Relaxed structures from a DFT study of interstitial H in amorphous Sn-Zn oxide (Sn:Zn = 1:2)

They can include metastable forms and reference structures, such as a clean host or a free molecule. Learned potentials proposed many of the starting structures, and made any amorphous part.

A periodic cell (HO88Sn22Zn44, charge -1), relaxed in r2SCAN:
155
Lattice="12.3919 0 0 0 12.3919 0 0 0 12.3919" pbc="T T T"
O 2.292 2.524 0.162
O 3.334 5.53 0.224
Zn 3.97 9.202 0.235
Sn 8.389 10.555 0.179
O 9.601 12.333 0.153
Sn 1.609 6.661 0.425
O 2.049 8.74 0.433
O 4.579 0.701 0.468
O 7.089 9.026 0.549
Zn 7.977 1.168 0.634
O 0.305 5.016 0.589
Zn 2.654 0.653 0.672
O 6.904 11.821 0.736
O 11.983 7.521 0.909
O 12.23 10.39 1.064
Zn 3.225 3.818 1.234
O 5.266 3.4 1.298
Zn 5.489 5.432 1.359
Sn 10.987 5.853 1.456
O 7.479 6.045 1.506
Sn 10.79 9.079 1.552
O 0.048 2.487 1.828
Zn 10.567 2.687 2.04
O 9.775 4.442 2.024
Zn 10.109 12.355 1.985
Zn 5.535 0.011 2.06
Zn 7.473 7.947 2.091
O 4.082 9.38 2.106
O 8.906 1.573 2.201
O 9.344 10.424 2.166
O 9.543 7.546 2.328
O 1.942 6.852 2.365
O 1.905 0.386 2.466
Zn 0.416 11.572 2.459
Zn 2.266 8.76 2.587
Zn 8.191 5.047 2.975
O 3.144 3.246 3.129
Zn 1.431 2.199 3.193
O 5.129 5.203 3.224
Sn 5.308 3.168 3.316
O 6.138 1.281 3.492
O 4.531 11.579 3.536
O 11.276 12.208 3.456
O 11.466 5.972 3.578
O 11.385 8.944 3.559
O 7.283 3.591 3.718
O 6.333 8.037 3.689
O 1.425 10.205 3.726
Zn 1.103 6.001 3.789
H 3.681 7.844 3.819
Sn 4.918 9.603 3.93
Zn 2.619 11.793 3.941
Sn 8.257 1.853 4.131
O 10.203 2.651 4.207
Zn 4.761 6.734 4.169
Zn 9.796 10.884 4.197
Sn 10.13 7.486 4.314
O 8.575 12.331 4.626
Zn 10.493 4.467 4.663
O 8.937 5.857 4.74
Zn 11.316 1.147 4.93
Zn 4.87 0.489 5.022
O 0.762 1.906 5.067
Zn 3.305 4.243 5.11
O 1.247 7.58 5.077
O 8.979 9.002 5.129
O 1.515 4.809 5.194
Sn 0.232 9.372 5.16
O 6.302 10.278 5.201
O 4.736 2.887 5.275
Zn 7.088 8.583 5.525
O 3.659 9.385 5.533
O 3.006 0.06 5.725
O 11.151 10.654 5.774
O 3.896 6.185 5.918
Zn 7.347 11.709 5.995
O 8.053 2.391 6.085
Zn 0.457 3.508 6.143
O 11.162 7.917 6.086
Zn 7.759 5.507 6.258
O 11.363 4.796 6.401
Zn 0.055 6.38 6.358
Sn 2.736 7.81 6.492
O 5.922 0.526 6.637
Zn 1.732 1.154 6.68
O 10.909 1.126 6.826
O 6.773 7.223 6.802
Zn 2.987 10.805 6.765
Sn 6.134 2.537 6.869
O 1.371 9.528 6.888
O 6.295 4.5 7.015
Sn 9.844 9.478 7.008
O 8.381 10.854 7.39
Zn 9.443 2.131 7.549
Zn 5.02 6.048 7.488
Zn 11.566 11.913 7.525
O 1.52 2.826 7.803
O 1.252 6.926 7.762
O 4.47 2.315 8.039
O 8.539 5.586 8.123
O 3.842 7.908 8.134
O 1.029 12.287 8.058
Zn 10.406 5.185 8.16
O 4.058 10.931 8.313
O 11.151 10.209 8.373
Zn 4.626 0.372 8.505
O 9.15 8.368 8.478
O 7.411 2.356 8.591
O 10.57 3.332 8.717
Sn 7.487 7.305 8.736
Zn 0.524 9.222 8.71
Zn 12.325 2.638 9.009
Zn 7.332 10.479 8.976
Zn 7.212 4.314 9.064
O 3.159 5.159 9.06
O 5.904 5.911 9.242
Sn 3.056 3.039 9.309
O 6.253 8.932 9.285
Sn 1.18 5.763 9.412
O 11.589 6 9.435
Sn 4.086 9.331 9.516
O 6.161 12.14 9.649
O 3.074 1.066 9.836
O 9.646 1.193 9.822
Sn 7.747 0.871 9.949
O 1.994 9.958 9.885
Sn 1.449 12.286 10.027
Zn 10.401 10.127 10.247
O 1.157 3.882 10.269
Zn 9.823 3.221 10.529
O 12.014 8.731 10.498
O 8.469 10.995 10.52
O 0.257 1.494 10.61
O 4.444 3.608 10.698
Sn 4.387 5.706 10.731
O 7.927 7.329 10.713
O 12.013 11.357 10.692
O 8.205 4.206 10.762
O 1.679 6.912 10.875
Zn 10.956 7.202 10.865
O 4.373 7.761 10.986
Zn 10.918 0.586 11.231
O 4.737 10.227 11.237
Zn 6.301 8.378 11.302
O 7.006 1.756 11.55
Zn 5.473 11.929 11.594
Sn 0.822 9.931 11.701
Sn 8.008 5.767 11.934
O 1.955 11.659 11.907
Zn 5.2 2.415 12.012
O 5.968 5.758 11.952
O 10.824 2.739 12.087
O 9.999 6.082 12.094
O 9.914 9.295 12.12
Sn 0.41 3.031 12.229

A periodic cell (HO88Sn22Zn44, charge -1), relaxed in HSE06:
155
Lattice="12.3919 0 0 0 12.3919 0 0 0 12.3919" pbc="T T T"
O 2.28 2.53 0.177
O 3.316 5.531 0.184
Zn 3.954 9.196 0.234
Sn 8.389 10.55 0.183
O 9.599 12.318 0.166
Sn 1.61 6.663 0.416
O 2.037 8.742 0.417
O 4.578 0.686 0.467
O 7.092 9.029 0.535
Zn 7.987 1.147 0.632
O 0.3 5.029 0.591
Zn 2.651 0.658 0.69
O 6.909 11.81 0.74
O 11.98 7.529 0.924
O 12.232 10.383 1.071
Zn 3.24 3.827 1.224
O 5.271 3.402 1.295
Zn 5.539 5.413 1.361
Sn 10.988 5.873 1.451
O 7.505 6.047 1.486
Sn 10.79 9.085 1.56
O 0.051 2.506 1.838
Zn 10.565 2.701 2.047
O 9.798 4.463 2.024
Zn 10.063 12.34 2.015
Zn 5.529 0.001 2.067
Zn 7.481 7.957 2.08
O 4.078 9.396 2.109
O 8.906 1.58 2.203
O 9.337 10.413 2.175
O 1.95 6.855 2.344
O 9.547 7.555 2.333
O 1.896 0.377 2.482
Zn 0.404 11.562 2.482
Zn 2.263 8.764 2.581
Zn 8.21 5.048 2.967
O 3.172 3.22 3.116
Zn 1.436 2.195 3.204
O 5.117 5.191 3.219
Sn 5.315 3.162 3.306
O 6.128 1.286 3.481
O 11.264 12.209 3.463
O 11.458 5.992 3.57
O 11.382 8.945 3.564
O 4.53 11.57 3.553
O 7.285 3.583 3.681
O 6.328 8.047 3.677
O 1.411 10.196 3.747
Zn 1.09 6.02 3.771
H 3.693 7.849 3.808
Sn 4.904 9.593 3.933
Zn 2.616 11.777 3.949
Sn 8.248 1.857 4.123
O 10.183 2.663 4.205
Zn 4.783 6.731 4.168
Zn 9.797 10.889 4.214
Sn 10.131 7.492 4.307
O 8.549 12.335 4.603
Zn 10.499 4.478 4.66
O 8.942 5.87 4.735
Zn 11.309 1.169 4.925
Zn 4.848 0.508 5.025
O 0.759 1.899 5.085
Zn 3.327 4.253 5.066
O 1.53 4.781 5.122
O 1.24 7.579 5.077
O 8.983 8.991 5.133
Sn 0.225 9.356 5.17
O 6.273 10.258 5.207
O 4.756 2.884 5.267
Zn 7.092 8.578 5.513
O 3.643 9.351 5.525
O 2.993 0.039 5.743
O 11.151 10.63 5.784
O 3.908 6.188 5.909
Zn 7.329 11.699 5.98
O 8.029 2.396 6.064
Zn 0.506 3.526 6.146
O 11.155 7.915 6.077
Zn 7.769 5.513 6.266
O 11.374 4.78 6.392
Zn 0.034 6.384 6.352
Sn 2.726 7.78 6.489
O 5.916 0.536 6.632
Zn 1.711 1.132 6.699
O 10.858 1.11 6.806
O 6.774 7.218 6.803
Zn 3.019 10.766 6.759
Sn 6.13 2.538 6.863
O 1.358 9.495 6.897
O 6.305 4.491 7.019
Sn 9.835 9.479 7.002
O 8.369 10.839 7.373
Zn 9.429 2.14 7.541
Zn 5.041 6.055 7.476
Zn 11.528 11.931 7.54
O 1.319 6.786 7.701
O 1.535 2.83 7.816
O 4.487 2.322 8.054
O 8.547 5.592 8.124
O 3.82 7.925 8.126
O 0.987 12.297 8.099
Zn 10.417 5.168 8.157
O 4.059 10.922 8.324
O 9.131 8.361 8.442
O 11.108 10.229 8.38
Zn 4.632 0.367 8.505
O 7.426 2.349 8.578
O 10.575 3.321 8.726
Sn 7.485 7.304 8.729
Zn 0.509 9.361 8.727
Zn 12.343 2.66 9.039
Zn 7.345 10.472 8.982
Zn 7.227 4.317 9.057
O 3.179 5.156 9.104
O 5.914 5.912 9.239
Sn 3.07 3.04 9.316
O 6.251 8.925 9.271
Sn 1.209 5.752 9.407
O 11.626 6 9.396
Sn 4.085 9.322 9.513
O 6.174 12.148 9.658
O 3.059 1.074 9.821
O 9.625 1.19 9.852
O 2 9.982 9.906
Sn 7.735 0.89 9.952
Sn 1.437 12.313 10.054
O 1.173 3.887 10.27
Zn 10.393 10.133 10.274
Zn 9.821 3.217 10.538
O 12.002 8.776 10.509
O 8.463 10.983 10.535
O 0.259 1.51 10.64
O 4.45 3.6 10.706
Sn 4.417 5.693 10.735
O 7.919 7.334 10.697
O 12.018 11.373 10.699
O 8.213 4.224 10.768
O 1.57 6.924 10.881
Zn 11.048 7.172 10.858
O 4.357 7.745 10.965
O 4.742 10.201 11.231
Zn 10.913 0.596 11.25
Zn 6.293 8.38 11.286
O 7.017 1.76 11.554
Zn 5.479 11.902 11.604
Sn 0.818 9.947 11.708
Sn 8.026 5.791 11.917
O 1.943 11.672 11.913
Zn 5.21 2.401 12.018
O 5.984 5.773 11.952
O 10.838 2.751 12.092
O 10.012 6.101 12.088
O 9.91 9.305 12.149
Sn 0.411 3.044 12.251
